Simulation summary

r2SCAN run on Li2Sr3Tl (P-3m1, No. 164) finished: interband contribution to ε_2 at 3 eV = 3.8, interband contribution to ε_2 at 5 eV = 1.8
r2SCAN run on Y2Pd4Al3 (Cmce, No. 64) finished: interband contribution to ε_2 at 3 eV = 10, interband contribution to ε_2 at 5 eV = 7.4
r2SCAN run on La2Ni4AuSn3 (P-4m2, No. 115) finished: interband contribution to ε_2 at 0.5 eV = 63, interband contribution to ε_2 at 0.75 eV = 32, interband contribution to ε_2 at 1 eV = 25, interband contribution to ε_2 at 1.25 eV = 19, interband contribution to ε_2 at 1.5 eV = 20, interband contribution to ε_2 at 2 eV = 14
r2SCAN run on Co3CdN (Pm-3m) finished: interband contribution to ε_2 at 0.5 eV = 9.8, interband contribution to ε_2 at 0.75 eV = 17, interband contribution to ε_2 at 1 eV = 21, interband contribution to ε_2 at 1.25 eV = 28, interband contribution to ε_2 at 1.5 eV = 26, interband contribution to ε_2 at 2 eV = 18
r2SCAN run on V3Mn2 (P4/mmm, No. 123) finished: interband contribution to ε_2 at 0.5 eV = 66, interband contribution to ε_2 at 0.75 eV = 57, interband contribution to ε_2 at 1 eV = 35, interband contribution to ε_2 at 1.25 eV = 25, interband contribution to ε_2 at 1.5 eV = 23, interband contribution to ε_2 at 2 eV = 20
r2SCAN run on La4Pt3Ag (Pmm2, No. 25) finished: interband contribution to ε_2 at 0.5 eV = 49, interband contribution to ε_2 at 0.75 eV = 25, interband contribution to ε_2 at 1 eV = 19, interband contribution to ε_2 at 1.25 eV = 14, interband contribution to ε_2 at 1.5 eV = 12, interband contribution to ε_2 at 2 eV = 10
r2SCAN run on Mg4Ir7P6 (Im-3m, No. 229) finished: interband contribution to ε_2 at 3 eV = 12, interband contribution to ε_2 at 5 eV = 8.3
r2SCAN run on URu3B2 (P6/mmm, No. 191) finished: interband contribution to ε_2 at 0.5 eV = 36, interband contribution to ε_2 at 0.75 eV = 44, interband contribution to ε_2 at 1 eV = 40, interband contribution to ε_2 at 1.25 eV = 43, interband contribution to ε_2 at 1.5 eV = 31, interband contribution to ε_2 at 2 eV = 28
r2SCAN run on Rh4SnSi3 (Pm) finished: interband contribution to ε_2 at 0.5 eV = 23, interband contribution to ε_2 at 0.75 eV = 11, interband contribution to ε_2 at 1 eV = 7.7, interband contribution to ε_2 at 1.25 eV = 9.5, interband contribution to ε_2 at 1.5 eV = 10, interband contribution to ε_2 at 2 eV = 18
r2SCAN run on CaPd2Sn2 (C2/m, No. 12) finished: interband contribution to ε_2 at 3 eV = 8.7, interband contribution to ε_2 at 5 eV = 6.0
r2SCAN run on Y4CAsSe2 (P2/m, No. 10) finished: interband contribution to ε_2 at 3 eV = 5.0, interband contribution to ε_2 at 5 eV = 8.3
r2SCAN run on Ag2Ga4Al3 (C2/m) finished: interband contribution to ε_2 at 0.5 eV = 131, interband contribution to ε_2 at 0.75 eV = 83, interband contribution to ε_2 at 1 eV = 65, interband contribution to ε_2 at 1.25 eV = 52, interband contribution to ε_2 at 1.5 eV = 42, interband contribution to ε_2 at 2 eV = 30
r2SCAN run on Co4NiPt (Pmmm, No. 47) finished: interband contribution to ε_2 at 3 eV = 15, interband contribution to ε_2 at 5 eV = 5.0
r2SCAN run on LaMgSiH (P4/nmm, No. 129) finished: interband contribution to ε_2 at 0.5 eV = 3.9, interband contribution to ε_2 at 0.75 eV = 8.4, interband contribution to ε_2 at 1 eV = 17, interband contribution to ε_2 at 1.25 eV = 20, interband contribution to ε_2 at 1.5 eV = 18, interband contribution to ε_2 at 2 eV = 23
r2SCAN run on NiAu3Zn (Cmcm, No. 63) finished: interband contribution to ε_2 at 3 eV = 9.2, interband contribution to ε_2 at 5 eV = 5.9
r2SCAN run on YSc2Cu4Ge4 (Immm, No. 71) finished: interband contribution to ε_2 at 3 eV = 17, interband contribution to ε_2 at 5 eV = 10
r2SCAN run on Mg5Ag2Ga (Pbam, No. 55) finished: interband contribution to ε_2 at 3 eV = 6.6, interband contribution to ε_2 at 5 eV = 1.5
r2SCAN run on La6Ga2N (C2/m) finished: interband contribution to ε_2 at 3 eV = 8.7, interband contribution to ε_2 at 5 eV = 6.3
r2SCAN run on La3Zn2Ga (Cmmm, No. 65) finished: interband contribution to ε_2 at 3 eV = 8.7, interband contribution to ε_2 at 5 eV = 6.4
r2SCAN run on Ni2Cu3 (R-3m) finished: interband contribution to ε_2 at 3 eV = 10, interband contribution to ε_2 at 5 eV = 4.6
r2SCAN+rVV10 run on BaAg3Te3 (P6_3/m, No. 176) finished: interband contribution to ε_2 at 0.5 eV = 11, interband contribution to ε_2 at 0.75 eV = 11, interband contribution to ε_2 at 1 eV = 6.1, interband contribution to ε_2 at 1.25 eV = 4.9, interband contribution to ε_2 at 1.5 eV = 3.7, interband contribution to ε_2 at 2 eV = 0.30
r2SCAN run on LaSc2Ru (P4/mmm, No. 123) finished: interband contribution to ε_2 at 0.5 eV = 50, interband contribution to ε_2 at 0.75 eV = 45, interband contribution to ε_2 at 1 eV = 32, interband contribution to ε_2 at 1.25 eV = 29, interband contribution to ε_2 at 1.5 eV = 32, interband contribution to ε_2 at 2 eV = 20
r2SCAN run on La2Pd5Ga3 (Ibam, No. 72) finished: interband contribution to ε_2 at 0.5 eV = 89, interband contribution to ε_2 at 0.75 eV = 52, interband contribution to ε_2 at 1 eV = 39, interband contribution to ε_2 at 1.25 eV = 28, interband contribution to ε_2 at 1.5 eV = 22, interband contribution to ε_2 at 2 eV = 15
r2SCAN run on Y2Ag2Ge3 (Cmcm, No. 63) finished: interband contribution to ε_2 at 0.5 eV = 34, interband contribution to ε_2 at 0.75 eV = 31, interband contribution to ε_2 at 1 eV = 22, interband contribution to ε_2 at 1.25 eV = 19, interband contribution to ε_2 at 1.5 eV = 20, interband contribution to ε_2 at 2 eV = 22